Simulation summary

crystal, case, method, remark, mean bond length of surface oxygen with 2 cation neighbours [Å], average Bader charge of surface O_2c [e], mean bond length of surface oxygen with 3 cation neighbours [Å], average Bader charge of surface O_3c [e]
unsupported (100) nanosheet comprising 6 cationic layers of orthorhombic Pbcn-ZrO2, "indices in the a, b, c = 5.0, 5.6, 5.2 Å setting, adsorbate-free", r2SCAN+rVV10, not checked against measurements; the Pbcn crystal isn't quite a minimum; it may have no barrier to the lower form; only metastable, 2.02, -1.25, 2.16, -1.36